First-principles data

Stillinger-Weber (force field) run on Hg5SSeTe3 (R3m, #160), [0001] axis strained by +2%, remaining dimensions unchanged finished: lowest zone-center optical phonon frequency (negative if imaginary) = 22.79 1/cm
DFT (LDA) run on LaPtSbO6 (P312, #149), (0001) in-plane biaxial strain of -0.8% finished: atomic volume = 13 Å^3/atom
hybrid DFT (HSE06) run on CuPt3 (P4/mmm, #123) (remark: doubtful) finished: density of electronic states g(E) within roughly 0.2 eV on either side of the Fermi level = 0.946 states/eV per atom, mean Fermi speed = 4.663 10⁵ m/s
hybrid DFT (HSE06) run on In4GeS3 (I4/mmm), -1% uniaxial strain along [100] finished: atomic volume = 22 Å^3/atom